Simulation summary

C diffusing outward at the Pd(100) surface, 1.6 at./nm² of C, subsurface-to-surface migration between the most stable sites, starting depth up to 2.15 Å | r2SCAN+rVV10 + harmonic transition-state theory on rescaled rev-vdW-DF2 geometries and vibrations | common logarithm of the first-order rate constant (s⁻¹) at 200 °C: 3.9 | common logarithm of the first-order rate constant (s⁻¹) at 300 °C: 5.5 | common logarithm of the first-order rate constant (s⁻¹) at 400 °C: 6.6
hcp Os(0001)/fcc Ir(111) interface, listed bottom to top, strain ≤ 0.4%, close-packed rows parallel | DFT (PBEsol) (remark: the same calculation in r2SCAN missed its lab check; an idealized interface) | Wad of the Os/Ir interface with Os below: 6.19 J/m2
H-covered Si(100)-(2×1) at 1 ML (one H per dimer atom), reaction Si-H* + SiHCl3 → Si-SiHCl2* + HCl (ligand exchange on a hydrogen-ended surface), lateral cell area of 1.18 nm² | transition-state theory on rev-vdW-DF2//r2SCAN+rVV10 (remark: not checked against measurements) | log10 r (r in s⁻¹ per free site), from the gas phase at 1 Torr and 100 °C: -18.6 | log10 r (r in s⁻¹ per free site), from the gas phase at 1 Torr and 200 °C: -14.3 | log10 r (r in s⁻¹ per free site), from the gas phase at 1 Torr and 300 °C: -11.5 | log10 r (r in s⁻¹ per free site), from the gas phase at 1 Torr and 400 °C: -9.5 | log10[k(100 °C)/s⁻¹], starting from the adsorbed state: -10.7 | log10[k(200 °C)/s⁻¹], starting from the adsorbed state: -5.8
a Si vacancy near the interface of SiO2 on Si(001) under 1.5% biaxial tension, 2.1 Å into the Si from interface 1, at a site bonded to 4 Si | HSE06 hybrid DFT (remark: one site in one model; a metastable level; the defect moves or rebonds away from this site; includes a wider rearrangement of the stack; this method missed its lab check; includes rebonding) | configuration-coordinate difference ΔQ between the +1 and 0 charge states: 8.5 amu^½ Å
amorphous oxide with a metal composition of In:Ga:Zn = 2:1:1, In atom (with a share of the trapped electrons; neighbours O at 2.12, 2.18, 2.20 and 2.33 Å; nearest metal In at 2.98 Å; 1.92 Å from the defect) at an O vacancy (charge 0; the missing O was bonded to 4 In; nearest metals In at 1.7 Å, In at 1.9 Å, In at 2.4 Å, In at 2.7 Å and In at 3.6 Å) | LAK on r2SCAN geometries (remark: such values missed their lab check, which had only other elements; a learned potential made the glass; the sign means little, as η is near 1) | QCC C_Q for In-115: 124 MHz | ηQ: 0.90
amorphous oxide with a metal composition of In:Ga:Zn = 1:2:1, Ga atom (bonded to 4 O; 3.41 Å from the defect) at an O vacancy (charge +2; the missing O was bonded to 3 Ga; nearest metals Ga at 2.5 Å, Ga at 2.7 Å, Ga at 3.3 Å, Zn at 3.3 Å and Zn at 3.4 Å) | r2SCAN meta-GGA (remark: not checked against measurements; a learned potential made the glass; includes a lasting rearrangement of the glass; without the cell's charged background, about 0.2 eV higher per unit of positive charge; with the core hole its sign may differ) | initial-state Ga 1s core-level shift (CLS) from the mean Ga binding energy in the defect-free film: 0.07 eV | initial-state Ga 1s core-level binding energy shift relative to the same atom in the defect-free structure: 0.34 eV
subsurface C interstitial at the Si-terminated TaSi₂(101̄2) surface, C: 1.0 at./nm², strongest-binding site 2.15–4.3 Å deep | r2SCAN+rVV10 on rescaled rev-vdW-DF2 geometries (remark: the same calculation in rev-vdW-DF2 missed its lab check on pure metals) | E_abs (C reference: CH₄(g) − 2 H₂(g), exothermic if < 0): 4.47 eV | energy relative to adsorbed C: 2.39 eV
4H-SiC(0001), with one OH on each top Si atom, reaction O-H* + HfCl4 → O-HfCl3* + HCl, 0.98 nm² cell, gas at 10 Pa | transition-state theory on rev-vdW-DF2//r2SCAN+rVV10 (remark: not checked against measurements; on the hexagonally stacked one of this polytype's two terraces; with estimated vibrations) | EA (Arrhenius) for volatile product desorption at 250 °C: 0.27 eV | log10 of the first-order rate constant for desorption of the gaseous product in s⁻¹ at 250 °C: 12.0